1. 4H SiC(11-20) covered by orthorhombic NiSi(001): r2SCAN+rVV10 (remark: this method failed a lab check: work of separation) W_sep 3.15 J m⁻²
2. Rh3Pt (I4/mmm, No. 139): r²SCAN cell volume per atom 14.1 Å³ per atom